Calculated properties

Crystal; Case; Method; Remark; Result
low-density a-InGaZnO4 model with ρ = 5.53 g·cm⁻³; "In atom (bonded to 4 O; to 5 O without the defect; 2.59 Å from the defect) at an O vacancy holding two H (charge +2; as one H on metal and a hydroxyl; the missing O was bonded to 3 In and 1 Ga; nearest metals Ga at 1.9 Å, In at 2.3 Å, In at 2.4 Å, In at 2.6 Å and In at 3.5 Å)"; r2SCAN; "not checked against measurements; a learned potential made the glass; includes a lasting rearrangement of the glass; without the cell's charged background, about 0.2 eV higher per unit of positive charge; with the core hole its sign may differ"; "initial-state In 1s binding-energy shift (relative to its element's mean in the defect-free film) 0.32 eV; initial-state In 1s binding-energy shift (relative to the same atom without the defect) 0.20 eV"
low quartz (silicon dioxide); Mg_Si–N_O complex, charge +2, spin 1/2, about C1 symmetry, nucleus: Si with 4 O at 1.60 to 1.69 Å, 2.65 Å from the atom with the most spin; HSE06; the isotropic part lacks core polarization; "principal ²⁹Si hyperfine value (smallest in size) -73.9 MHz; principal ²⁹Si hyperfine value (middle in size) -74.0 MHz; principal ²⁹Si hyperfine value (largest in size) -92.5 MHz"
fully H-covered Si(111) (one terminal H per top Si); "Cl atom (in Cl3Hf; bonded to Hf; one of 3 alike) of the adsorbed product of the step Si-H* + HfCl4 → Si-HfCl3* + HCl, surface coverage 0.87 nm⁻²"; r²SCAN ΔSCF on r²SCAN+rVV10 geometries; "not checked against measurements; the product may have lower forms"; "core-level Cl 2p3/2 binding-energy shift (relative to Cl bonded to Hf in gaseous HfCl4) -1.60 eV; initial-state part of the Cl 2p3/2 shift (relative to Cl bonded to Hf in gaseous HfCl4) -0.03 eV; final-state (screening) part of the Cl 2p3/2 shift (relative to Cl bonded to Hf in gaseous HfCl4) -1.57 eV"
amorphous Si3N4, surface groups: 4.3 NH2/nm² + 4.3 NH/nm²; reaction NH2* + aniline → NHPh* + NH3, 1.16 nm² of surface per supercell; r²SCAN+rVV10; "its edge-sharing tetrahedra may be unusually reactive; one patch of a glass that a learned potential made; the slab has a lower form"; length of the new Si-N bond in the product 1.72 Å
gaseous SnO; name: tin monoxide; CCSD(T)//ωB97X-D3(BJ); not checked against measurements; "vertical ionization energy 10.19 eV; adiabatic ionization energy 9.79 eV; vertical electron affinity 0.50 eV; adiabatic electron affinity 0.61 eV; anion vertical detachment energy 0.60 eV"
unsupported (001) nanosheet comprising 6 cationic layers of antipolar Pbca-HfO2; Miller indices referred to a 10.0 × 5.2 × 5.0 Å cell, under -3% biaxial strain, clean surfaces; one-shot HSE06 on r²SCAN+rVV10 orbitals and geometries; "not checked against measurements; the k-mesh can miss a band edge"; "ionisation energy (mean of both faces) 7.76 eV; electron affinity (mean of both faces) 2.85 eV; calculated band gap (counting any surface states) 4.91 eV"
Ru(0001) with adsorbed Al(CH3); -; optB88-vdW//rev-vdW-DF2; the same calculation in rev-vdW-DF2 missed its lab check; formation energy (against Al(s), CH4(g) and H2(g)) -1.13 eV
amorphous Ga2O3; "Ga atom (neighbours O at 1.88, 1.89, 1.95, 1.98 and 2.04 Å; nearest metal Ga at 2.84 Å; 3.56 Å from the defect) at an O vacancy (charge +1; the missing O was bonded to 3 Ga; nearest metals Ga at 1.8 Å, Ga at 1.8 Å, Ga at 1.9 Å, Ga at 3.4 Å and Ga at 3.5 Å)"; r2SCAN; "not checked against measurements; a learned potential made the glass; this method's Ga and In couplings were 30 to 70% too small in two measured radicals; the isotropic part lacks core polarization; this form is never the stable one in HSE06"; "isotropic ⁶⁹Ga hyperfine coupling 35.2 MHz; principal ⁶⁹Ga hyperfine value (smallest in size) 33.0 MHz; principal ⁶⁹Ga hyperfine value (middle in size) 33.3 MHz; principal ⁶⁹Ga hyperfine value (largest in size) 39.2 MHz"
the reaction CH3CHCH2* → CH2CHCH2* + H* on Mo(321); -; harmonic transition-state theory on optB88-vdW//rev-vdW-DF2; the same calculation in rev-vdW-DF2 missed its lab check on barriers; "log10 of the forward rate constant in s⁻¹ (200 °C) 10.0; log10 of the forward rate constant in s⁻¹ (300 °C) 10.5; log10 of the forward rate constant in s⁻¹ (400 °C) 10.9; log10 of the backward rate constant in s⁻¹ (300 °C, per site at unit coverages) 2.5; log10 of the reaction probability per collision from the gas (300 °C) 0.0"
gaseous SnMe(NH2)2; name: diamido(methyl)tin; binary-encounter-Bethe (BEB) theory on Hartree-Fock orbitals with an ωB97M-V threshold; not checked against measurements; "total electron-impact ionization cross section at 8 eV 0.132 Å²; total electron-impact ionization cross section at 10 eV 0.484 Å²; total electron-impact ionization cross section at 12 eV 1.09 Å²; total electron-impact ionization cross section at 15 eV 2.41 Å²; total electron-impact ionization cross section at 20 eV 5.10 Å²; total electron-impact ionization cross section at 30 eV 8.81 Å²"
transition state for diffusion of H into the ferromagnetic Co(0001) surface; H coverage 2.1 atoms/nm², between the most stable surface site and the most stable subsurface site up to 2.15 Å deep; rev-vdW-DF2; -; "largest displacement of a host atom 0.13 Å; strain energy of the host lattice 0.24 eV"